Computed values

When a sheet of GaSbBr6 (+6% biaxial strain in its plane) is calculated with PBEsol+D3(BJ), the electron affinity is 4.8 eV.
We ran WC on an atomically thin sheet of Sb$_{4}$Se$_{3}$Te$_{3}$ (remark: doubtful) and found that its electron affinity is 4.5 eV.
When an atomically thin sheet of Sn$_{4}$S$_{3}$Se (biaxial in-plane strain ε = +1.5%) is calculated with HSE06@PBE (remark: doubtful), the electron affinity is 3.2 eV.
When a sheet of BiSbSe3 is calculated with r²SCAN+D3(BJ) (remark: doubtful), the electron affinity is 5.0 eV.
When an atomically thin sheet of Ge$_{2}$SeTe (biaxial in-plane strain ε = +0.5%) is calculated with DFT (LDA), the electron affinity is 3.9 eV.
When an atomically thin sheet of GaSe (gallium(II) selenide) is calculated with DFT-PBE, the electron affinity is 4.0 eV.
We ran DFT (LDA) on an atomically thin sheet of MgSnS$_{2}$ (remark: doubtful) and found that its electron affinity is 4.7 eV.
When an atomically thin sheet of SnBiSbTe$_{4}$ (uniaxially strained in-plane by +3%, normal to a shortest lattice vector) is calculated with LAK (remark: doubtful), the electron affinity is 4.3 eV.
When an atomically thin sheet of InSbSe$_{3}$ is calculated with hybrid DFT (HSE06) (remark: doubtful), the electron affinity is 4.3 eV.
When a sheet of Ge2SSe (-1% biaxial strain in its plane) is calculated with PBE+SOC, the electron affinity is 3.4 eV.
When an atomically thin sheet of Sb$_{2}$SeTe$_{2}$ (biaxial in-plane strain ε = +1.5%) is calculated with HSE06@PBE (remark: doubtful), the electron affinity is 4.6 eV.
When an atomically thin sheet of BiCl$_{3}$ (bismuth trichloride) (uniaxially strained in-plane by +0.8%, normal to a shortest lattice vector) is calculated with revPBE, the electron affinity is 4.3 eV.
When an atomically thin sheet of WTe$_{2}$ (tungsten telluride) (uniaxially strained in-plane by +1.6%, normal to a shortest lattice vector) is calculated with DFT-PBE, the electron affinity is 3.8 eV.
When a sheet of PbO (-2% biaxial strain in its plane) is calculated with HSE06@PBE, the electron affinity is 1.8 eV.
We ran DFT-PBEsol on a sheet of NbReS4 and found that its electron affinity is 4.6 eV.
When an atomically thin sheet of MoO$_{3}$ (molybdenum(VI) oxide) (biaxial in-plane strain ε = +0.75%) is calculated with hybrid DFT (HSE06), the electron affinity is 6.6 eV.
When a sheet of BiNbS2Se2 (+3% biaxial strain in its plane) is calculated with DFT-PBEsol (remark: doubtful), the electron affinity is 5.1 eV.
When an atomically thin sheet of Bi$_{2}$Se$_{3}$ (bismuth(III) selenide) is calculated with DFT (LDA), the electron affinity is 5.3 eV.
We ran DFT-PBE on an atomically thin sheet of Sn$_{3}$PbS$_{2}$Se$_{2}$ (biaxial in-plane strain ε = -0.75%) (remark: doubtful) and found that its electron affinity is 3.3 eV.
We ran DFT-PBE on an atomically thin sheet of SnO$_{2}$ (stannic oxide) and found that its electron affinity is 6.5 eV.
When an atomically thin sheet of WSSe (biaxial in-plane strain ε = +0.8%) is calculated with DFT-PBEsol (remark: doubtful), the electron affinity is 3.6 eV.
We ran hybrid DFT (HSE06) on an atomically thin sheet of WS$_{2}$ (tungsten disulphide) (biaxial in-plane strain ε = +1%) and found that its electron affinity is 4.2 eV.
We ran PW91 on an atomically thin sheet of HfO$_{2}$ (hafnia) and found that its electron affinity is 3.1 eV.
When a sheet of In6TeS5 is calculated with DFT-PBEsol (remark: doubtful), the electron affinity is 4.5 eV.